PBEsol gives orthorhombic LISe (remark: without LO-TO splitting) a top optical phonon of 352 cm-1.
r²SCAN gives Li2NbSe2 [#115] (P-4m2 order with 100% unlike pairs) a density of states within about 0.4 eV of the Fermi level of 0.731 states/eV per atom and an energy relative to the P-4m2 order with 67% unlike pairs of -9.261 meV/atom.
PBEsol gives ordered Cd0.5Hg0.5Se [#8] a bulk modulus of 52 GPa.
PBEsol predicts that rock-salt HfN [Fm-3m] has a density of states within about 0.2 eV of the Fermi level of 0.294 states/eV per atom and a mean Fermi velocity of 11.17 10⁵ m/s.
PBE gives Co [Fm-3m] an elastic Debye temperature of 510.7 K. Experimentally, it has a Debye temperature of 410 K (cubic).
PBE+D3(BJ) predicts that ordered MoS0.5Se0.75Te0.75 [#156] has an energy of formation of -0.57 eV/atom.
PBEsol gives TiTa [#156] a density of states at the Fermi level of 1.487 states/eV per atom.
SevenNet-0 (machine-learned potential) predicts that manganese metal [#225] has a shear modulus (Hill average) of 44.70 GPa, a Young's modulus (Hill average) of 126.7 GPa, an elastic constant C11 of 277.3 GPa, an elastic constant C12 of 241.3 GPa, an elastic constant C44 of 80.89 GPa and a Poisson's ratio (Hill average) of 0.417. In the lab, Mn (A12, I-43m) shows a Poisson's ratio of 0.236. In the lab, Mn (I-43m) shows a shear modulus of 80 GPa. In the lab, Mn (cubic) shows a Young's modulus of 198 GPa.
PBEsol0 predicts that Pb2TiSnO6 [#99] (+1% uniaxial strain along [110]) has a computed smallest direct gap of 4.178 eV.
PBEsol gives HfGeO4 [Cmmm] (on the lattice of TiGeO4) a static permittivity of 16.6.
PBEsol gives SrPbTi2O6 [P4/mmm] (on the lattice of SrPbSn2O6) (remark: doubtful) a hole mass (harmonic mean over directions) of 1.593 m_e.
PBEsol0 predicts that ordered Cd0.8Hg0.2S [#119] (+4.5% shear strain between [100] and [001]) has a computed band gap of 1.98 eV.